[r²SCAN+rVV10 with HSE06 band edges] CaAl2Si2-type Mg2BaAs2 (P-3m1, #164), H interstitial (H_i), in the growth that favours it most: E_form (EF at midgap) = 1.36 eV
[DFT (r2SCAN)] Sc7GeS5 (Cmcm, #63), (001) surface plane, Sc-terminated, with S beneath: electron work function = 3.26 eV
[DFT (r2SCAN)] BaInGa (C2/m), (010) surface, ending in BaInGa over BaInGa: surface energy per unit area = 0.71 J/m2
[DFT (r2SCAN)] paradamite (Zn2AsO5H), neutral missing O atom (VO), site 2i at 0.24 0.53 0.64, O-rich: formation energy = 2.62 eV
[r²SCAN+rVV10 with HSE06 band edges] Zr2SeS3 (C2/m, #12), Se interstitial (Se_i), in the growth that favours it most (remark: further charges may be stable): defect formation energy at the valence band maximum (q = 0) = 1.46 eV, defect formation energy at the valence band maximum (q = -1) = 2.97 eV, defect formation energy at the valence band maximum (q = -2) = 3.74 eV
[r²SCAN with HSE06 band edges] AgPO3 (P21/c, #14), Cu interstitial (Cu_i), in the growth that favours it most (remark: further charges may be stable): E_form (EF at midgap) = 1.63 eV
[DFT (r2SCAN)] Al3Au2Sr (C2/m, #12), (001) surface plane, Al-terminated, with Al and Au beneath: electron work function = 4.23 eV
[DFT (r2SCAN)] SnO2 (Pbcn), (010) surface, ending in 2 O over 2 Sn: E − E_VBM of occupied surface states = 0.15 eV, direction-averaged surface stress (tensile positive) = 0.3 N/m
[hybrid DFT (HSE06)] monoclinic ZrO2, Sn–vacancy pair moving on the Zr sublattice, charge state -4 (remark: this method missed its lab check): energy barrier to migration along [0 0 1] = 2.43 eV
[hybrid DFT (HSE06)] Ga2BaGe2O8 (P21/c, #14), substitutional Mg impurity at the Ga site (MgGa), site 4e at 0.43 0.08 0.73: acceptor level (0/1−) above Ev = 1.25 eV, acceptor level (0/1−) below Ec = 4.08 eV
[DD-RSH-CAM] GaAgSiS4 (I-4, #82), missing S atom (VS): transition level (2+/0) above Ev = 1.41 eV, transition level (2+/0) below Ec = 2.87 eV, acceptor level (0/1−) above Ev = 2.68 eV, acceptor level (0/1−) below Ec = 1.59 eV, double acceptor level (1−/2−) above Ev = 3.35 eV, double acceptor level (1−/2−) below Ec = 0.93 eV
[DFT (r2SCAN)] Na4P4O8N4H4·2H2O (C2/c), (11-1) surface, ending in H (out of PONH3) over OH (out of NaO2NH2), H (out of NaO2H), O, NaO2 (out of NaO2H), NaONH (out of NaO2NH2), PH, Na, PONH2 (out of PONH3) and NaPO, from the bulk band edges: ionization potential = 6.03 eV
[DFT (r2SCAN)] Mg4Pd3Au (R-3m), (0001) surface, ending in Mg over Pd and Mg: electron work function = 3.40 eV
[r²SCAN with HSE06 band edges] CdBeS2 (Pna21), Cl on S's site, site 4a at 0.05 0.6 0.66, in the growth that favours it most: E_form (EF at midgap) = 0.45 eV
[DD-RSH-CAM] Zr3O3N2 (Cm, #8), missing O atom (VO), site 2a at 0.9 0 0.55 (remark: further charges may be stable): double donor level (2+/1+) above Ev = 2.72 eV, double donor level (2+/1+) below Ec = 1.87 eV, donor level (1+/0) above Ev = 3.38 eV, donor level (1+/0) below Ec = 1.21 eV
[r²SCAN+rVV10 with HSE06 band edges] InAlSb2 (P-4m2), interstitial H, in the growth that favours it most: defect formation energy at the valence band maximum (q = +1) = 1.47 eV, defect formation energy at the valence band maximum (q = -1) = 2.30 eV